First-principles data

| crystal | symmetry | system | method | result |
|---|---|---|---|---|
| SnGeBi4Te8 | P2/m | - | DFT-HSE06 | conduction-band effective mass 0.14 m0 |
| CaYIr2Ga (010) | Imm2 | 8.6 Å film | PET-OMAD-S (machine-learned potential) | γ_surf 1.44 J/m2 |
| In6Ga6PN9As2 | P3m1 | far pair | DFT-r2SCAN | theoretical occupied-unoccupied gap 0.000 eV |
| CsNbP2O8 | C2/m | oxygen-site chlorine (site 3 of 3), 1 in 24 | PBEsol+DMFT | largest long-lived d-shell local moment in the paramagnetic state 0.892 μB; max. instantaneous d moment 1.525 μB |